Calculated properties

| Compound | Symmetry | Functional | Remark | ΔH$_f$ [eV atom⁻¹] |
|---|---|---|---|---|
| rhombohedral Y$_3$Sc$_3$GaN$_7$ | R3m, No. 160 | GGA-PBE | - | -1.50 |
| orthorhombic In$_3$N$_2$As | Imm2, No. 44 | MACE-MPA-0 (machine-learned potential) | - | 0.05 |
| monoclinic SbBN$_2$ | C2/m, No. 12 | DFT-LDA | doubtful: it includes the strain energy of another functional's geometry | -0.28 |
| Pb2CGe | P-4m2 | PET-OMAD-S (machine-learned potential) | - | 1.02 |
| SnSi4C5 | P3m1 | r²SCAN | doubtful: it includes the strain energy of another functional's geometry | -0.02 |
| trigonal NiCoS$_2$ | P$\bar{3}$m1, No. 164 | RPBE | doubtful: it includes the strain energy of another functional's geometry | -0.13 |
| rhombohedral CsLaTe$_2$ | R$\bar{3}$m, No. 166 | WC | doubtful: it includes the strain energy of another functional's geometry | -1.47 |
| cubic CsCdI$_3$ (cesium cadmium triiodide) | Pm$\bar{3}$m, No. 221 | GGA-PBEsol | - | -1.13 |
| cubic WCo$_2$Si | Fm$\bar{3}$m, No. 225 | SevenNet-l3i5 (machine-learned potential) | - | -0.17 |
| Au2Ni3In2 | Cm | GGA-PBE | - | -0.04 |
| monoclinic CrTiCN | Cm, No. 8 | DFT-LDA | doubtful: it includes the strain energy of another functional's geometry | -0.91 |
| orthorhombic ordered WTiSi$_{1.5}$Ge$_{0.5}$ | Pmm2, No. 25 | revPBE | - | -0.22 |